1. NEtMe2 adsorbed on α-cristobalite SiO2(101) with 4.9 single silanols per nm², coverage 0.61 per nm², intact: ωB97M-V//r²SCAN+rVV10 (remark: the same calculation in r2SCAN+rVV10 missed its lab check) adsorption energy (negative if bound) -0.89 eV